Simulation summary

r²SCAN+rVV10 predicts that R3c LiTaO3 with a 180° domain wall on (11-20) (the Y wall) has a d_mean(Li) inside a domain of 2.143 angstrom, a d_mean(Ta) inside a domain of 1.989 angstrom, a ⟨d(Li)⟩ at the DW of 2.159 angstrom, a ⟨d(Ta)⟩ at the DW of 1.983 angstrom, a ⟨d(Li)⟩, saddle point of wall motion of 2.130 angstrom and a ⟨d(Ta)⟩, saddle point of wall motion of 1.983 angstrom.
r²SCAN+rVV10 predicts that the 180° wall between polar domains on the (31-40) plane of wurtzite LiI (an IDB* with a kink every 3½ cells, whose step moves those kinks, at -3% biaxial strain across the polar axis) has a d_mean(Li) inside a domain of 2.723 angstrom, a ⟨d(Li)⟩ at the DW of 2.720 angstrom and a ⟨d(Li)⟩, saddle point of wall motion of 2.714 angstrom.
r²SCAN+rVV10 gives R3c LiNb0.500Ta0.500O3 with a 180° domain wall on (11-20) (the Y wall, one random arrangement of 220 sites) a d_mean(Li) inside a domain of 2.137 angstrom, a d_mean(Nb) inside a domain of 1.998 angstrom, a d_mean(Ta) inside a domain of 1.993 angstrom, a ⟨d(Li)⟩ at the DW of 2.152 angstrom, a ⟨d(Nb)⟩ at the DW of 1.989 angstrom and a ⟨d(Ta)⟩ at the DW of 1.985 angstrom.
r²SCAN+rVV10 predicts that the 180° domain wall on (10-10) in R3c LiNbO3 (the X wall, at +1% biaxial strain across the polar axis) has a d_mean(Li) inside a domain of 2.152 angstrom, a d_mean(Nb) inside a domain of 2.006 angstrom, a ⟨d(Li)⟩ at the DW of 2.175 angstrom, a ⟨d(Nb)⟩ at the DW of 1.995 angstrom, a ⟨d(Li)⟩, saddle point of wall motion of 2.161 angstrom and a ⟨d(Nb)⟩, saddle point of wall motion of 1.994 angstrom.